First-principles data

* tetragonal CuMgPtTi [I-4m2], at the lattice parameters of MgTiIrPt: r2SCAN density of states within about 0.2 eV of the Fermi energy 0.659 states/eV per atom, mean Fermi speed 3.235 10⁵ m/s, polarization-averaged intraband plasma energy 3.792 eV, ab-plane unscreened plasma frequency 4.032 eV, c-axis Drude plasma frequency 3.261 eV, ρ0λ averaged over transport directions 12.90 10⁻¹⁶ Ω m²